GFN1-xTB (tight binding) gives Ga6PAs5 in R3 a min. optical phonon freq. at Γ (imag. as negative) of 50.20 1/cm.